DFT results

amorphous Si4O5N2, one CO2 molecule, at one cell's lowest site, centred 2.58 Å from the nearest atom of the undisturbed glass, closest contact C to O 2.68 Å, at rest; r2SCAN+rVV10 (remark: a learned potential made the glass; for the intact gas, which may also react with the glass); harmonic wavenumber ν̃ of the highest-frequency guest mode in a rigid glass matrix: 2420 1/cm; harmonic vibrational frequency of the guest's 2nd highest mode with the glass atoms frozen: 1360 1/cm; 3rd highest harmonic frequency of the guest (host atoms fixed): 630 1/cm; 4th highest harmonic normal-mode frequency of the gas species with the glass network fixed: 620 1/cm; 5th highest harmonic normal-mode frequency of the gas species with the glass network fixed: 190 1/cm; 6th highest harmonic normal-mode frequency of the gas species with the glass network fixed: 160 1/cm
a-SiCN:H with 21 at.% H (modeled as Si46N32C26H28), one CH4 molecule, saddle point at one simulation cell's bottleneck, Si10C4N6 ring, centered 1.18 Å from the closest atom of the pristine glass, closest contact H···H = 1.65 Å; r2SCAN+rVV10 (remark: the glass is a bond-switching model; for the intact gas, which may also react with the glass); 13th highest harmonic normal-mode frequency of the gas species with the glass network fixed: 410 1/cm; 14th highest harmonic normal-mode frequency of the gas species with the glass network fixed: 320 1/cm